Computed values

crystal  symmetry  method  result
BaFe3Si3  P63/m  r2SCAN meta-GGA  magnetization M 0.01 μB/atom
Ni12FeO13  I4/m  r²SCAN+U  magnetization M 0.00 μB/atom
FeHfO3  Pnma  r²SCAN+U  incompressibility 137 GPa
BaCaGa4O8  Imm2  r2SCAN meta-GGA  density 4.96 g/cm³; energy above the lowest-energy combination of other phases -8 meV per atom; atomization energy per atom 5.16 eV atom⁻¹